We ran r2SCAN on Au5Zn2 (No. 15) and found that its shortest distance between two atoms is 2.701 Å.